Simulation summary

[PET-OMat-S (machine-learned potential)] WC-type ZrSe, (11-20) face, 21.2 Å film: surface energy γ = 1.1 J/m²
[HSE06] NbMoCN in #187, neutral niobium antisite on the molybdenum site, 32-atom cell, from the pure elements (remark: doubtful: it includes the strain energy of another functional's geometry): E_f = -1.1 eV
[HSE12s] diindium selenide, (001) thin film, about 9 Å thick, with Ag for the outermost In: electronic density of states near the Fermi level (within about 0.2 eV) = 0.237 states/eV per atom
[r²SCAN] Zr₅Ga₂C₃ in #12, substitutional hafnium impurity at the zirconium site (site 1 of 3), 1 in 15: unit cell dimension a = 5.780 Å, lattice parameter b = 3.337 Å, lattice parameter c = 16.91 Å, average bond length at the dopant site (6 nearest neighbors) = 2.372 Å, relative change in volume per atom = -0.256 %
[r²SCAN] BaInP, (100) thin film, about 8 Å thick (on the ordered crystal's own axes): work function Φ = 3.2 eV
[HSE06] LiNbO3-type zinc tin trioxide, substitutional phosphorus impurity at the zinc site, 1 in 8: calculated widest gap in the density of states around E_F = 1.669 eV, calculated energy gap between occupied and unoccupied states = 0.000 eV; vs observed: undoped ZnSnO3 (R3c): band gap = 3.4 eV
[r²SCAN] Fe₃Pt₂Ni₅ in #123: polycrystalline shear wave velocity = 2.232 km/s, θ_D from the mean sound velocity = 326.5 K
[rev-vdW-DF2] La₃Ag₄Sn₂Ge₂ in #12: electronic density of states near the Fermi level (within about 0.4 eV) = 0.292 states/eV per atom